Computed values

Q: What does r2SCAN meta-GGA give for FeVSb (P6₃/mmc, No. 194) (+3% axial strain along [11̄00] at fixed cross-section) (remark: doubtful: the cells may differ in a second way, such as a distortion that only some of them made, so their differences needn't come from the stated change)?
A: The strain energy is -22.85 meV/atom and the σ_uniaxial (tensile > 0) is 0.564 GPa.

Task: estimate the PET-OMAD-S (machine-learned potential) result for AlNbTiC (P6₃mc, No. 186).
Answer: lowest zone-centre optic mode frequency (negative when imaginary) 84.38 cm⁻¹

Task: estimate the r2SCAN meta-GGA result for CdZn₃SSe₂Te (P1, No. 1) (+1.6% axial strain along [001] at fixed cross-section) (remark: without LO-TO splitting).
Answer: highest optical phonon frequency at Γ 279 cm⁻¹

Q: What does DFT (PBEsol) give for Cd₃BeS₂Te₂ (Cm, No. 8)?
A: The ΔE_f is -0.48 eV/atom.

Q: What does DFT (PBEsol) give for Al5P4As (Imm2) (at 4 GPa) (remark: without LO-TO splitting)?
A: The highest optical phonon frequency at Γ is 466 cm⁻¹.

Task: estimate the r2SCAN meta-GGA result for Ga₂InBAs₄ (R3m, No. 160).
Answer: cell parameter a 3.940 Å, c-axis lattice parameter 39.08 Å, density 5.355 g/cc, mean nearest-neighbour (NN) spacing 2.341 Å, minimum first-shell distance around In 2.539 Å and longest In bond length in the first coordination shell 2.612 Å

Task: estimate the PET-OMat-S (machine-learned potential) result for LaRh3Al2 (P6/mmm).
Answer: G_H 67.63 GPa, aggregate Young's modulus Y (VRH) 173.2 GPa, stiffness matrix element C11 219.8 GPa, stiffness matrix element C12 64.08 GPa, stiffness matrix element C13 97.60 GPa and stiffness matrix element C33 229.8 GPa

Task: estimate the DFT-LDA result for Cu₃KSe₂ (P3̄m1, No. 164) (remark: doubtful: it relaxed to a cell whose proportions differ from the given one's by over 8%).
Answer: hole effective mass m_h* harmonically averaged over directions 0.482 m₀